DFT results

With DFT (PBEsol), we obtain for HgZnBe2S4 (Pm, No. 6) a mean Zn–neighbor distance (4 nearest neighbors) of 2.318 Å and a mean Hg–neighbor distance (4 nearest neighbors) of 2.507 Å.
With hybrid DFT (HSE06), we obtain for Cd3ZnBe4S2Te6 (Fmm2, No. 42) a mean Zn–neighbor distance (4 nearest neighbors) of 2.509 Å.
Calculations on ZnCd3Ge2Pb2As8 (C2, No. 5) with DFT (r2SCAN) yield a mean Zn–neighbor distance (4 nearest neighbors) of 2.473 Å and a mean Cd–neighbor distance (4 nearest neighbors) of 2.624 Å.
Calculations on Hg2Zn2BeTe5 (Pm, No. 6) with DFT (r2SCAN) yield a mean Zn–neighbor distance (4 nearest neighbors) of 2.645 Å and a mean Hg–neighbor distance (4 nearest neighbors) of 2.806 Å.
Calculations on ZnCdGaNO2 (P21) with hybrid DFT (HSE06) yield a mean Zn–neighbor distance (4 nearest neighbors) of 2.014 Å and a mean Cd–neighbor distance (4 nearest neighbors) of 2.238 Å.
With hybrid DFT (HSE06), we obtain for MgZnHfO4 (Cm) a mean Zn–neighbor distance (4 nearest neighbors) of 1.987 Å and a mean Mg–neighbor distance (4 nearest neighbors) of 1.968 Å.
Calculations on Cd2MgZn3O6 (Cm) with DFT (PBEsol) yield a mean Zn–neighbor distance (4 nearest neighbors) of 1.984 Å and a mean Mg–neighbor distance (4 nearest neighbors) of 1.978 Å.
With hybrid DFT (HSE06), we obtain for CdZn3Mg4Te8 (C2, No. 5) a mean Zn–neighbor distance (4 nearest neighbors) of 2.676 Å and a mean Cd–neighbor distance (4 nearest neighbors) of 2.817 Å.